Formula; Symmetry; System; Theory; Remark; Lattice thermal conductivity at 200 K [W/(m K)]; Lattice thermal conductivity at 400 K [W/(m K)]; Lattice thermal conductivity at 600 K [W/(m K)]
4H-silicon carbide; P63mc, no. 186; manganese at the carbon position, 4H polytype, quasi-cubic (k) C site, charge +2, 3 unpaired electrons, Mn relaxed off the site, like an interstitial beside a vacancy, no free-carrier scattering, 1e20 defects/cm³, averaged over directions; PBEsol (partly with r2SCAN force constants) + T-matrix and Boltzmann transport; "the same calculation in r2SCAN missed its lab check on dopants that give free carriers; the defect's scattering is probably a little low; leaves out scattering by the defect's spin or reorientation; from a small supercell, whose images affect the defect strongly"; 197; 97.8; 71.0